Computed values

According to DFT (r2SCAN), Sr2BiCuO6 (space group #12) has a highest magnetic moment on any atom of 0.89 μ_B, a volume magnetization μ0M of 0.00 T, an absolute value of the spin polarization at EF of 0.0 % and an energy by which FM order is favored over the best competing order of -80 meV per magnetic atom.

At the VASP (PBEsol with hybrid band edges) level, 900 °C-grown Ge_(1−x)Si_x:In (x = 25%, In concentration 10^19.45 cm⁻³) (remark: in holes, at the solubility limit) shows a log₁₀ of the upper limit on doping in cm⁻³ of 18.73.

At the hybrid DFT (HSE06) level, Cu4AuSc5O10 (space group #194) shows a calculated VBM–CBM gap of 3.2 eV.

According to DFT (r2SCAN), Cs2GaF5 (space group #107) has a magnetic moment of 0.0 μ_B/atom.

According to r²SCAN+D4, Si(SO4)2 (space group P-3) has a calculated minimum vertical gap between the valence and conduction bands of 6.89 eV.

According to DFT (r2SCAN), a (010) slab of Zr11Ni8 (space group #71) (without spin polarization) has a surface energy of 1.6 J m⁻².

At the DFT (PBE) level, CsPtSi (space group #129) shows a volume per atom of 38 Å3/atom.

According to DFT (r2SCAN), Sr2Cu2O5 (space group #123) has an enthalpy of formation of -1.7 eV per atom.